Simulation summary

amorphous HfO2 surface with an OH density of 6.7 nm⁻², reaction [C2F3O2]* + HfCp(NMe2)3 → NMe2* + [C2F3O2]Hf(C5H5)(NMe2)2* (HfCp(NMe2)3 = (cyclopentadienyl)tris(dimethylamido)hafnium) at a full inhibitor layer of CF3COOH (bound by CF3COOH + OH* → C2O2F3* + H2O; 4.2 per nm²), A = 1.19 nm² per cell
functional: HSE06-D3(BJ)//r²SCAN+rVV10
remark: not checked against measurements; an unconfirmed saddle; one patch of a glass that a learned potential made
transition-state energy referenced to the reactants at infinite separation: 0.86 eV
activation barrier relative to the adsorbed state: 1.46 eV

freestanding (210)-oriented film of rocksalt MgO (Fm-3m, 16 cation layers thick), unpassivated
functional: r²SCAN+rVV10
remark: this method missed its lab check
deviation of the cation interplanar spacing d_1,2 from its bulk value (planes indexed from the surface, averaged over the two film surfaces): 2.1 %
deviation of the cation interplanar spacing d_2,3 from its bulk value (planes indexed from the surface, averaged over the two film surfaces): -21.9 %
deviation of the cation interplanar spacing d_3,4 from its bulk value (planes indexed from the surface, averaged over the two film surfaces): 15.7 %
deviation of the cation interplanar spacing d_4,5 from its bulk value (planes indexed from the surface, averaged over the two film surfaces): -3.0 %
deviation of the cation interplanar spacing d_5,6 from its bulk value (planes indexed from the surface, averaged over the two film surfaces): -0.8 %
deviation of the cation interplanar spacing d_6,7 from its bulk value (planes indexed from the surface, averaged over the two film surfaces): 0.6 %

β-Si3N4(0001) with 6.0 NH2/nm² and 6.0 NH/nm², band of the antisymmetric Mo-F stretch of F bonded to Mo (mixed with the motion of the slab's own bonds; the higher in wavenumber of 2 such; 2 modes per cell) at the reacting site after the step N-MoF5* + NH3 → N-MoF4(NH2)* + HF (earlier: MoF6 binds at N-H and loses F as HF; one surface proton had also moved), in-plane cell area of 1.5 nm²
functional: rev-vdW-DF2
remark: such values missed their lab check in r2SCAN+rVV10; the product may have lower forms; less sure, as it couples to atoms that were held
intensity-weighted centroid of the harmonic frequencies: 529 cm-1

ZnGaInO4 (No. 10), Sn_{Ga} center, Ga and Zn ordered in rows, charge +1, atom: O with 1 Ga at 1.91 Å, 1 Sn at 1.99 Å and 2 Zn at 2.01 to 2.39 Å, 2.0 Å from the defect
functional: r2SCAN
QTAIM atomic charge of O in the ground state: -1.29 e
Δq_Bader(O) relative to the pristine bulk: 0.01 e

non-crystalline In–Ga–Zn oxide with [In]:[Ga]:[Zn] = 2:3:1, O atom (bonded to 1 In and 3 Ga; 2.46 Å from the defect) at interstitial H (charge +1; as a hydroxyl; nearest metals Ga at 2.4 Å, Ga at 2.5 Å, Ga at 2.8 Å, Ga at 2.8 Å and In at 3.2 Å)
functional: r2SCAN
remark: such values missed their lab check; a learned potential made the glass
¹⁷O NMR quadrupolar coupling parameter C_Q: 2.38 MHz
electric-field-gradient (EFG) asymmetry η: 0.64

bcc Mo(211) roughened by a half-monolayer strip of its own atoms between two straight steps, step spacing ≈ 13.4 Å, surface cell area 73 Å²
functional: LAK + Boltzmann transport
remark: the same calculation in r2SCAN missed its lab check
fraction of drift momentum lost in surface scattering, 1 - p (0 if specular): 0.551
current-direction-averaged slope of film resistivity versus inverse thickness per surface, thick-film limit: 6.53 μΩ cm nm
Δρ·d per surface (thick-film limit, current along [1-1-1], parallel to the steps): 4.52 μΩ cm nm
thick-film resistivity increase times thickness per surface for current along [01-1], perpendicular to the steps: 8.52 μΩ cm nm

gas-phase reaction Cr(PF3)6 → Cr(PF3)5 + PF3
functional: a collision-limit estimate on PBE0-D3(BJ)
remark: not checked against measurements
log10 k∞ (s⁻¹), upper bound, 200 °C: -0.6
log10 k∞ (s⁻¹), upper bound, 300 °C: 3.3
log10 k∞ (s⁻¹), upper bound, 400 °C: 6.0

the second transition state in the aqueous cleavage of the Si-N bond of Si(NHSiH3)2(OH)-NHSiH3 (a cluster model of silicon nitride) by water (helped by H2PO4⁻), 3 further explicit waters, etchant at 1 mol/L, associative path; at this point: H transfer
functional: B3LYP-D4/C-PCM
silicon–nitrogen separation along the bond to the leaving group: 1.878 angstrom
modulus of the imaginary frequency ωi: 395 cm-1

non-crystalline In–Ga–Zn oxide with [In]:[Ga]:[Zn] = 1:3:2, O atom (bonded to 3 Ga; 3.54 Å from the defect) at interstitial H (charge +1; as a hydroxyl; nearest metals Ga at 2.4 Å, Zn at 2.5 Å, Ga at 2.9 Å, In at 3.0 Å and In at 3.0 Å)
functional: HSE06 on r²SCAN geometries
remark: such values missed their lab check; a learned potential made the glass
¹⁷O NMR quadrupolar coupling parameter C_Q: 5.75 MHz

4H-SiC, Co_{Si} center, 4H polytype, charge -1, spin 2, on the hexagonal site of Si, about Cs symmetry, nucleus: Si with 4 C at 1.84 to 1.90 Å, 3.08 Å from the atom with the most spin
functional: DD-PBE0 on HSE06 geometries
remark: the ground state is unsure; the isotropic part lacks core polarization
²⁹Si Fermi contact term: -3.03 MHz
axial spin-dipolar term b of the ²⁹Si A-tensor (A∥ = a_iso + 2b): -0.76 MHz

gas-phase reaction Si(nPr)Cl3 → SiCl3 + nPr
functional: a collision-limit estimate on CCSD(T)//PBE0-D3(BJ)
remark: not checked against measurements
log10 k∞ (s⁻¹), upper bound, 200 °C: -22.2
log10 k∞ (s⁻¹), upper bound, 300 °C: -14.7
log10 k∞ (s⁻¹), upper bound, 400 °C: -9.5

wurtzite AlN (No. 186), P_{Al} center, charge state +2, free-carrier scattering neglected, defect concentration 1 × 10²⁰ cm⁻³, directionally averaged
functional: HSE06 (partly with r²SCAN force constants) + T-matrix and Boltzmann transport
remark: the same calculation in r2SCAN missed its lab check on dopants that give free carriers; the defect's scattering is probably a little low
suppression of the phonon thermal conductivity at 300 K: 24 %
added lattice thermal resistivity Δ(1/κL) at 300 K: 0.95 m K/kW